Calculated properties

crystal  space group  case  functional  result
HfZr7N8  C2/m  Se substituting for N (site 4 of 4), 1 in 24  r2SCAN meta-GGA  unit cell dimension a 5.660 angstrom; lattice constant b 3.265 angstrom; cell parameter along the c axis 21.45 angstrom; mean distance between the dopant and its 6 nearest neighbours 2.589 angstrom; relative variation of the volume per atom 2.838 %
MgPtGa3  I4mm  Li substituting for Mg, 20% Li  r2SCAN meta-GGA  unit cell dimension a 3.833 angstrom; cell parameter along the c axis 12.02 angstrom; mean distance between the dopant and its 12 nearest neighbours 3.085 angstrom; relative variation of the volume per atom 0.112 %
sodium manganate(VII) (NaMnO4)  P2_1/c  Re substitutional on Mn (ReMn), 1 in every 4 substituted  HSE06 hybrid DFT  unit cell dimension a 6.053 angstrom; lattice constant b 8.746 angstrom; cell parameter along the c axis 8.822 angstrom; mean distance between the dopant and its 4 nearest neighbours 1.718 angstrom; relative variation of the volume per atom 2.752 %
Ta2NbMo5  I4/mmm  Ti substituting for Nb, 1 in 4  r2SCAN meta-GGA  unit cell dimension a 4.520 angstrom; cell parameter along the c axis 12.78 angstrom; mean distance between the dopant and its 8 nearest neighbours 2.751 angstrom; relative variation of the volume per atom -0.386 %
mercuric tellurite (HgTeO3)  P-1  Cd substitutional on Hg (CdHg) (5-fold site), 1 in every 8 substituted  HSE06 hybrid DFT  unit cell dimension a 6.303 angstrom; lattice constant b 7.486 angstrom; cell parameter along the c axis 7.709 angstrom; mean distance between the dopant and its 5 nearest neighbours 2.287 angstrom; relative variation of the volume per atom -0.661 %
La2VPt3Si4  P-4m2  -  r2SCAN meta-GGA  unit cell dimension a 4.264 angstrom; cell parameter along the c axis 10.13 angstrom
Ga5AlAs3Sb3  Cm  -  r2SCAN meta-GGA  unit cell dimension a 13.84 angstrom; lattice constant b 4.176 angstrom; cell parameter along the c axis 11.81 angstrom
Au5Cu3Sn8  P-3m1  -  r2SCAN meta-GGA  unit cell dimension a 4.284 angstrom; cell parameter along the c axis 21.39 angstrom
Cd6ZnSe3Te4  P1  -  r2SCAN meta-GGA  unit cell dimension a 4.466 angstrom; lattice constant b 7.737 angstrom; cell parameter along the c axis 13.36 angstrom
cubic Laves phase NbCr2  -  Cu substitutional on Nb (CuNb), 1 in every 8 substituted  r2SCAN meta-GGA  unit cell dimension a 6.873 angstrom; mean distance between the dopant and its 16 nearest neighbours 2.843 angstrom; relative variation of the volume per atom -1.756 %
Sr2SeBr2  -  Te substitutional on Br (TeBr) in a sheet, 1 in every 14 substituted  HSE06 hybrid DFT  unit cell dimension a 4.533 angstrom; height difference Δz between the highest and lowest atoms 6.908 angstrom; mean distance between the dopant and its 3 nearest neighbours 3.249 angstrom; relative change in area per atom 1.082 %
RuCoNi2Al4  P4/mmm  -  DFT (PBEsol)  unit cell dimension a 5.707 angstrom; cell parameter along the c axis 2.950 angstrom